Calculated properties

formula  symmetry  case  theory  cleavage energy [J/m²]
VOF3  P21/c  sheet, 2 layers  rVV10  0.2
tantalum molybdenum sulfide (TaMo4S10)  Cm, #8  ultrathin sheet, 2-layer-thick film  rVV10  0.5
HfSSe  Cm, #8  ultrathin sheet, 1-layer  rVV10  0.4
Hf5Se6Te4  Cm, #8  ultrathin sheet, 2-layer-thick film  rVV10  0.4
SiTe  Cmc21  sheet, 1 layer  SCAN+rVV10  0.3
CaS2O6  R3, #146  ultrathin sheet, 1-layer  r2SCAN+D3(BJ)  0.1
H4NI  P4/nmm, #129  ultrathin sheet, 1-layer  PET-OMat-S+D3(BJ) (machine-learned potential)  0.3
BiSbTe3  P2_1/m, #11  ultrathin sheet, 1-layer  rev-vdW-DF2  0.3